Calculated properties

| compound | space group | theory | ΔHf [eV per atom] |
|---|---|---|---|
| La₂Mg₁₆Bi | R3m, #160 | DFT (r2SCAN) | -0.1 |
| lanthanum(III) formate | R3m, #160 | DFT (r2SCAN) | -1.6 |